Calculated properties

crystal  system  theory  remark  Bader charge of the attacked As [e]  Bader charge of the leaving Se [e]  Bader charge of the molecule's N [e]  Bader charge of the transferred H [e]
amorphous As2Se3  reaction As-Se + NH3 → As-NH2 + H-Se of one molecule with one As-Se bond, at one 2.43 Å bond picked for a low transition state and for a low product, with the attacked As bonded to 3 Se, and the leaving Se to 2 As at an angle of 91° to the bond, with the molecule beside it, before it reacts  r2SCAN+rVV10  a learned potential made the glass  0.50  -0.38  -1.23  0.44